Calculated properties

Q: What does HSE06 hybrid DFT give for C9H11FN2O5 (#4)?
A: The calculated smallest valence-to-conduction band separation at the same k-point is 4.62 eV and the calculated Eg^SOC is 4.62 eV.

Task: estimate the HSE06 hybrid DFT result for LaSe2Tl (#194).
Answer: calculated smallest valence-to-conduction band separation at the same k-point 2.80 eV, calculated Eg^SOC 2.16 eV and calculated minimum vertical band gap in the presence of SOC 2.77 eV